Calculated properties

| formula | system | method | remark | defect correlation energy U_eff [eV] |
|---|---|---|---|---|
| N on O's site in amorphous InGaZnO4 | at an O site originally bonded to Ga at 1.88 Å, Ga at 1.96 Å, Zn at 2.08 Å, In at 2.28 Å | DFT-r2SCAN | a learned potential made the glass; not checked against measurements, and a related check on crystals missed; a single hole may be bound too weakly; one site in one model | -0.28 |